r2SCAN+rVV10 predicts that a free-standing (110) film of 16 cation layers cut from monoclinic (P21/c) ZrO2 (bare) (remark: not checked against measurements) has a cation layer 7–8 spacing (surface layer = 1, avg. of both sides) of 1.514 Å and a cation layer 8–9 spacing (surface layer = 1, avg. of both sides) of 2.125 Å. r2SCAN+rVV10 predicts that a free-standing (010) slab of monoclinic (P21/c) Hf0.5Zr0.5O2 with 8 cation layers (bare, with alternating planes of hafnium and zirconium) (remark: not checked against measurements) has an interplanar spacing of cation planes 7 and 8, indexed from the surface with the higher vacuum energy level of 2.398 Å. r2SCAN+rVV10 gives a freestanding (100)-oriented tetragonal HfO2 (P42/nmc) thin film with a thickness of 16 cation layers (hkl relative to a 3.6 Å × 3.6 Å × 5.2 Å cell, unpassivated) (remark: not checked against measurements) a cation layer 7–8 spacing (surface layer = 1, avg. of both sides) of 1.682 Å and a cation layer 8–9 spacing (surface layer = 1, avg. of both sides) of 1.878 Å.